Computed values

crystal  space group  system  theory  remark  isotropic ⁴⁷Ti hyperfine coupling a [MHz]  axial ⁴⁷Ti hyperfine coupling b (A∥ = a + 2b) [MHz]
anatase TiO2  I41/amd  Ni on Ti's site, charge +1, spin 1/2, about Cs symmetry, nucleus: Ti with 6 O at 1.81 to 2.17 Å, 2.17 Å from the atom with the most spin  PBEsol on HSE06 geometries  hardly checked against measurements for such a metal; a lower, rearranged state exists  1.76  0.11